[RPBE//rev-vdW-DF2] AlH(hfac)* → AlH* + hfac* on the Ru(0001) surface, hfac: hexafluoroacetylacetonate: forward activation barrier from the adsorbed reactant = 1.21 eV
[rev-vdW-DF2] dissociation step Al(C5H7O2)* → Al* + C5H7O2* (C5H7O2 = acetylacetonate) on Rh(111), acac: acetylacetonate (remark: this method missed its lab check): forward activation barrier from the adsorbed reactant = 1.64 eV
[RPBE//rev-vdW-DF2] the reaction CH2C(CH)CH2* → CH2C(C)CH2* + H* on Si-terminated tetragonal MoSi2(112): forward activation barrier from the adsorbed reactant = 1.13 eV
[RPBE//rev-vdW-DF2] transfer of an N,N'-diisopropylacetamidinato ligand from Al(iPr-amd)(C2H5)2* to the Al/Co-terminated CoAl(110) surface, leaving Al(C2H5)2*, iPr-amd: N,N'-diisopropylacetamidinate (remark: the reactant is unbound in this method, so this means little; the top lies below the separated reactants or products): forward activation barrier from the adsorbed reactant = -0.04 eV